First-principles data

Calculations on the transition state of the gas-phase protolysis Ir(Me-amd)(CO)2 + HCOOH → Ir(HCOO)(CO)2 + HMe-amd (singlet path; HMe-amd: N,N'-dimethylacetamidine, Me-amd: N,N'-dimethylacetamidinate) with ωB97X-D3(BJ) yield a length of the Ir-N bond being cleaved of 2.14 Å, a Mayer bond index of the breaking Ir···N bond of 0.77, a length of the H-O bond being cleaved of 1.46 Å, a Mayer bond index of the breaking H···O bond of 0.32, a length of the forming Ir–O bond of 2.44 Å and an Ir–O Mayer bond order (forming bond) of 0.18.